Simulation summary

* low-density amorphous InGaZnO4 (5.53 g/cm³), O atom (neighbours Ga at 1.82 Å (which has 4 O), Ga at 1.82 Å (3 O), In at 2.16 Å (6 O); 3.1 Å from the defect) at an O vacancy with one H 2.3 Å away (charge 0; as H on metal; the missing O was bonded to 1 Ga and 2 Zn; the metals nearest to the vacant site are Ga at 1.6 Å, Zn at 2.0 Å, Zn at 2.7 Å, Ga at 3.0 Å and Ga at 3.7 Å): r2SCAN meta-GGA (remark: a learned potential made the glass; the structure isn't a minimum in HSE06; it may ionize in a larger cell; this form is never the stable one in HSE06) site-projected s spin magnetisation (PAW sphere) 0.006 electrons, p-orbital spin population in the atom's PAW sphere 0.035 electrons
* amorphous InGaO_x (In/Ga = 1/2), In atom (neighbours O at 2.07, 2.07, 2.11, 2.12 and 2.42 Å; nearest metal Ga at 3.16 Å; 4.35 Å from the defect) at an O vacancy with one H 2.4 Å away (charge 0; as H on metal; the missing O was bonded to 2 In and 1 Ga; the metals nearest to the vacant site are Ga at 1.7 Å, In at 2.0 Å, In at 2.6 Å, In at 3.1 Å and Ga at 3.5 Å): r2SCAN meta-GGA (remark: a learned potential made the glass; this form is never the stable one in HSE06) site-projected s spin magnetisation (PAW sphere) 0.003 electrons, p-orbital spin population in the atom's PAW sphere 0.001 electrons, net spin of d character in the atom's projector augmented-wave sphere 0.001 electrons